GGA-PBEsol predicts that a triangular 6-atom Ti island on the (0001) surface of Ti (titanium) (P6_3/mmc, #194) (unreconstructed, one layer high on the crystal's own sites, 6×6 cell, bounded by A steps (square microfacets)) has an energy gain upon relaxation of 0.99 eV, an average nearest-neighbor distance within the island of 2.800 Å and a mean height ⟨h⟩ measured from the clean terrace of 2.17 Å.